[MS-B86bl] SrVO2 (space group R-3m) (remark: not the ground state): net spin moment = 0.7 μB per atom
[DFT-PBEsol] HfMnGe (space group P-62m) (remark: doubtful: two programs disagree under PBEsol): net spin moment = 0.7 μB per atom
[HISS] MnZnSn2O6 (space group R3): net spin moment = 0.5 μB per atom
[r2SCAN+rVV10] MnRuP4 (space group P2/m): net spin moment = 0.2 μB per atom
[DFT-HSE06] Fe5NiGa2 (space group I4/mmm): net spin moment = 1.9 μB per atom
[SCAN] CrFe2ZnN (space group P4/mmm): net spin moment = 1.1 μB per atom
[optB88-vdW] Hf2VSe4Te2 (space group P3m1): net spin moment = 0.1 μB per atom
[DFT-HSE06] BaSrLaRuO6 (space group R3), -1.5% uniaxial strain along [11-20] (remark: not the ground state): net spin moment = 0.3 μB per atom
[DFT-r2SCAN] Sc2CoIn (space group P4/mmm): net spin moment = 0.2 μB per atom
[r2SCAN+rVV10] LuCoPO (space group P4/nmm), -0.75% biaxial strain in the (001) plane: net spin moment = 0.1 μB per atom
[DFT (LDA)] Mn6Bi3SeS2 (space group C2/m): net spin moment = 2.1 μB per atom
[SCAN] B2 CoFe (space group Pm-3m): net spin moment = 2.4 μB per atom; vs observed: saturation moment per atom 2.4 μB (nearly complete atomic order)